DFT results

Formula  Symmetry  Case  Theory  Remark  Result
BaAlGaO4  P63  -  r²SCAN  -  formation energy -2.87 eV per atom
Zn6S4SeTe  Cm  neutral Zn-site vacancy (V_{Zn}) (site 5 of 6), 36-atom supercell, referenced to the pure elements  LDA  doubtful: it includes the strain energy of another functional's geometry  formation energy 3.39 eV
Ni3CuCo6Ru6  Fmm2  -  PBEsol  -  formation energy 0.15 eV per atom
PdMgSr  -  (100) slab, thickness ≈ 8 Å, Ni substituted for the outermost Pd  HISS  -  density of states within about 0.2 eV of the Fermi level 0.361 states/eV per atom
CdZn3S2Te2  P3m1  Se substituting for Te (site 1 of 2), 1 in 8  r²SCAN  -  substitution energy -0.62 eV
ZnHgCd4Te6  Cm  -  HSE06  -  calculated widest gap near the Fermi level 1.205 eV; calculated gap between filled and empty levels 1.205 eV
IrAsTe (001) surface  P2_1/c  15.5 Å thick film  LDA  -  ionization energy 5.10 eV
TaO (110) surface  Pm-3m  12.8 Å thick film  HSE06  -  density of states within about 0.2 eV of the Fermi level 0.306 states/eV per atom